r²SCAN+rVV10 run on bare amorphous InGaZnO4, surface O atom (bonded to Ga, Zn and In, and to Ga of the adsorbate; 1.7 Å below the adsorbate-free surface's top heavy atom) beside intact adsorbed GaCl3, coverage 0.86 per nm² (remark: one small patch, and a learned potential made the glass; partly dissociated, with a bond stretched by over 18%) finished: d_O-Ga = 1.91 Å, d_O-Zn = 2.04 Å, d_O-In = 2.38 Å, O–Ga bond length to the adsorbate = 1.97 Å